First-principles data

## Rh(111) with a terrace O density of 1.0 per nm², etch step *Rh + *O → RhO(g) (the Rh is an adatom, and takes O from the terrace), periodic surface cell, 0.99 nm² in area
RPBE//r2SCAN+rVV10 results
remark: not checked against measurements; its electronic state is in doubt; r2SCAN+rVV10's magnetism here may be an artefact
ΔE<sub>r</sub> for forming the adsorbed products, before they desorb: 0.21 eV

## amorphous Si<sub>3</sub>N<sub>4</sub> with 4.3 NH<sub>2</sub> and 4.3 NH per 100 Å² of surface, reaction [C2H2N3]* + Ru(tmm)(CO)3 → [C2H2N3]Ru(tmm)(CO)2* + CO (Ru(tmm)(CO)3 = tricarbonyl(trimethylenemethane)ruthenium) at a full inhibitor layer of 1,2,4-triazole (bound by triazole + NH2* → C2H2N3* + NH3; 3.4 per nm²), less one molecule per cell,, 1.16 nm² of surface per supercell
HSE06-D3(BJ)//r2SCAN+rVV10 results
remark: not checked against measurements; its edge-sharing tetrahedra may be unusually reactive; one patch of a glass that a learned potential made; the slab has a lower form
reaction energy from the separated reactants to the adsorbed products: 0.14 eV

## Ru(0001) with a terrace F density of 1.0 per nm², etch step *RuF3 + *F → RuF4(g) (the Ru is an adatom, and takes F from the terrace), periodic surface cell, 1.01 nm² in area
RPBE//r2SCAN+rVV10 results
remark: not checked against measurements; the open-shell product is less sure
E<sub>rxn</sub> to the isolated products: 2.93 eV

## bare Mo(110) slab, reaction Mo(CO)6 → Mo(CO)5* + CO* at a full inhibitor layer of trimethoxy(propyl)silane (bound by Si(nPr)(OMe)3 → SiC5H13O2* + CH2O* + ½ H2; 2.0 per nm²), 1.54 nm² of surface per supercell
r2SCAN+rVV10 results
remark: not checked against measurements; other bonds change too; the inhibitors move aside, over an unknown barrier
reaction energy from the separated reactants to the adsorbed products: -2.87 eV

## (2×1)-reconstructed Si(100) surface with each dimer atom capped by a single H, etch step (*Si)SiBr3 → *SiBr + SiBr2(g) (SiBr2 leaving; once the site has reacted with 2 HBr), simulation box with 1.18 nm² in-plane area
RPBE//r2SCAN+rVV10 results
remark: not checked against measurements; may include the relief of strain in an etched pit
reaction energy (to the adsorbed products, before desorption): 0.68 eV

## the reaction Ta(NH3)I5* → Ta(NH3)I4* + I* on N-terminated ε-TaN(10-11)
optB88-vdW//rev-vdW-DF2 results
remark: this method puts whole depositions too far uphill
ΔE of reaction with adsorbates at infinite separation: -3.44 eV

## the reaction cyclo[CH(SiH3)CHCHCHCH]* → (Cp)* + SiH3* on Si-terminated C49-TiSi2(021) (axes a < c < b)
r2SCAN+rVV10//rev-vdW-DF2 results
remark: not checked against measurements
ΔE of reaction with adsorbates at infinite separation: 0.14 eV

## dissociation of adsorbed WCl into adsorbed W and Cl on W(110)
rev-vdW-DF2 results
remark: this method puts whole depositions too far uphill
ΔE of reaction with adsorbates at infinite separation: -0.03 eV

## reaction SiN(C(CH3)(NCH3))(CH3)* → Me-amd* + Si* on Si-terminated IrSi(011) (axes b < a < c), Me-amd: N,N'-dimethylacetamidinate
optB88-vdW//rev-vdW-DF2 results
remark: not checked against measurements
ΔE of reaction with adsorbates at infinite separation: 0.33 eV

## OH-covered wurtzite CoO(0001) (5.7 bridging OH/nm²) as a model for the native oxide on Co, reaction OH* + aniline → NHPh* + H2O, 1.40 nm² of surface per supercell
HSE06-D3(BJ)//r2SCAN+rVV10 results
remark: not checked against measurements
reaction energy from the separated reactants to the adsorbed products: -0.84 eV
overall reaction energy, separated reactants to separated products: 0.11 eV
desorption energy of the gaseous by-product: 0.95 eV

## reaction Ni(tmeda)Cl2* + BH2* → Ni(tmeda)Cl* + BH2Cl* on Ni(111), tmeda: tetramethylethylenediamine
RPBE//rev-vdW-DF2 results
remark: this method puts whole depositions too far uphill
ΔE of reaction with adsorbates at infinite separation: -0.70 eV

## BO* dissociation to B* and O* on the Si-terminated NiSi<sub>2</sub>(111) surface
RPBE//rev-vdW-DF2 results
remark: not checked against measurements
ΔE of reaction with adsorbates at infinite separation: 1.62 eV

## elementary step AlBrI<sub>2</sub>* + * → AlBrI* + I* on Al<sub>3</sub>Ta(110) with Al termination
r2SCAN+rVV10//rev-vdW-DF2 results
remark: this method puts whole depositions too far uphill
ΔE of reaction with adsorbates at infinite separation: 0.32 eV

## reaction N(CH3)2* → CH3NCH2* + H* on Si-terminated ZrSi2(021) (axes c < a < b)
RPBE//rev-vdW-DF2 results
remark: not checked against measurements
ΔE of reaction with adsorbates at infinite separation: 0.37 eV

## bare Cu(111) slab, reaction PhPO3H2 → C6H6O3P* + H* (by C-H scission; PhPO3H2 = phenylphosphonic acid), 0.88 nm² of surface per supercell
optB88-vdW//r2SCAN+rVV10 results
remark: not checked against measurements
reaction energy from the separated reactants to the adsorbed products: 0.02 eV

## HCO* -> CO* + H* on γ-TiAl(110) with Al termination
rev-vdW-DF2 results
remark: not checked against measurements
ΔE of reaction with adsorbates at infinite separation: -0.16 eV

## a-InGaZnO<sub>4</sub> with 6.9 OH/nm², reaction O-H* + O-W(NtBu)2(NMe2)* → (O)2W(NtBu)2* + HNMe2 (later ligand exchange; following O-H* + W(NtBu)2(NMe2)2 → O-W(NtBu)2(NMe2)* + HNMe2; the grafted W is bonded to one O and one OH of the surface), slab model with a 1.16 nm² lateral cell
rev-vdW-DF2//r2SCAN+rVV10 results
remark: not checked against measurements; one patch of a glass that a learned potential made
energy of reaction to the separated products: 0.20 eV
reaction energy, final state = products on the surface before desorption: 0.53 eV

## cleavage of SiHCH<sub>3</sub>* into CH<sub>3</sub>* and SiH* on PtSi(011) terminated by Si (axis convention b < a < c)
rev-vdW-DF2 results
remark: not checked against measurements
ΔE of reaction with adsorbates at infinite separation: -0.47 eV

## the reaction MoCl4* + H* → MoCl3* + HCl* on Si-terminated tetragonal MoSi2(112)
rev-vdW-DF2 results
remark: this method puts whole depositions too far uphill
ΔE of reaction with adsorbates at infinite separation: -0.37 eV

## otherwise clean Si(001)-2×1 with one Ge atom occupying the closest equivalent top site that is not bonded to the site, reaction SiH2* → SiH* + H* (decomposition of an adsorbed fragment; the group's H moves to a surface Si atom that is two bonds from its site) bridging the two atoms of one dimer (Si and Si), slab model with a 2.36 nm² lateral cell
rev-vdW-DF2//r2SCAN+rVV10 results
remark: not checked against measurements; the path was followed in a higher electronic state
energy change of the reaction: 0.17 eV

## dissociation of adsorbed Si<sub>2</sub>H<sub>6</sub> into 2 adsorbed SiH<sub>3</sub> on the Si-terminated tetragonal WSi<sub>2</sub>(112) surface
optB88-vdW//rev-vdW-DF2 results
remark: not checked against measurements
ΔE of reaction with adsorbates at infinite separation: -1.35 eV

## uncovered Ir(111) surface, reaction CoCp(CO)2 → Co(C5H5)(CO)* + CO* (dissociative adsorption), slab model with a 1.02 nm² lateral cell
RPBE//r2SCAN+rVV10 results
remark: not checked against measurements; other bonds change too
product energy referenced to the separated reactants: -2.17 eV

## La<sub>2</sub>Si<sub>2</sub>O<sub>7</sub> (amorphous), reaction Si-O + H2O → Si-OH + H-O of one molecule with one Si-O bond, at a 1.6 Å scissile bond chosen as representative, where the attacked silicon has 4 O ligands and the leaving oxygen binds 1 Si and 2 La at 124° and 134° to the bond
rev-vdW-DF2 on r2SCAN+rVV10 geometries results
remark: the same calculation in r2SCAN+rVV10 missed its lab check on reaction energies; a learned potential made the glass; other bonds change too; the search is unsure in glasses with a metal
E(product) − E(empty glass) − E(free molecule): 0.43 eV

## formation of surface-bound Al(CH<sub>3</sub>CH(CH<sub>2</sub>)CH<sub>3</sub>)Cl and CH<sub>3</sub>CH(CH<sub>2</sub>)CH<sub>3</sub> species from adsorbed Al(CH<sub>3</sub>CH(CH<sub>2</sub>)CH<sub>3</sub>)2Cl on the (110) face of CoAl terminated by aluminum and cobalt
RPBE//rev-vdW-DF2 results
remark: this method puts whole depositions too far uphill
ΔE of reaction with adsorbates at infinite separation: -0.54 eV

## pristine (100) surface of TiN, reaction HfCl4 → HfCl3* + Cl* at a full inhibitor layer of acetylacetone (enol) (bound by Hacac → C5H7O2* + ½ H2; 3.4 per nm²), less one molecule per cell,, 1.78 nm² of surface per supercell
rev-vdW-DF2//r2SCAN+rVV10 results
remark: not checked against measurements
reaction energy from the separated reactants to the adsorbed products: -2.33 eV

## reaction Al(CH3)2(Cp)* → Al(CH3)(Cp)* + CH3* on Al/Rh-terminated RhAl(110)
optB88-vdW//rev-vdW-DF2 results
remark: this method puts whole depositions too far uphill
ΔE of reaction with adsorbates at infinite separation: -0.14 eV

## BO* → B* + O* on Ni-terminated δ-Ni<sub>2</sub>Si(100) (b < a < c setting)
rev-vdW-DF2 results
remark: not checked against measurements
ΔE of reaction with adsorbates at infinite separation: 1.42 eV

## methylated amorphous SiO2 (a model of SiOCH), with 2.8 Si-CH3 and 1.4 OH per nm², carrying the product of C-H* + RuO4 → C-(RuO4·H)*, reaction RuO2(OH)(μ-O)* + H2 → (RuO2(OH)(μ-O)·H2)* (with its H-H bond parted), 1.45 nm² of surface per supercell
r2SCAN+rVV10 results
remark: not checked against measurements; one patch of a glass that a learned potential made; the slab may have a lower form
reaction energy with the products still adsorbed and the surface annealed, referenced to the separated reactants: -1.77 eV

## a-Ta<sub>2</sub>O<sub>5</sub> (4.7 OH/nm²), reaction Ru(EtCp)(NC4H4) → RuC11H13N(H)* (in which the surface's O-H bond parts, with what it took from the surface in brackets; Ru(EtCp)(NC4H4) = (ethylcyclopentadienyl)(pyrrolyl)ruthenium), 1.27 nm² of surface per supercell
optB88-vdW//r2SCAN+rVV10 results
remark: not checked against measurements; one patch of a glass that a learned potential made; the path is probably at a poor site; the slab has a lower form
reaction energy from the separated reactants to the adsorbed products: -1.94 eV

## the reaction CH3NC* → CH2NC* + H* on Ru/Si-terminated CsCl-type RuSi(110)
optB88-vdW//rev-vdW-DF2 results
remark: not checked against measurements
ΔE of reaction with adsorbates at infinite separation: 0.86 eV